SrCaZnP2 [Cmc21], -3% biaxial strain in the (001) plane; DFT-HSE06; cell volume per atom: 22.8 A^3/atom
XeC2O4F2 [C2/m]; DFT (LDA); calculated energy band gap: 3.16 eV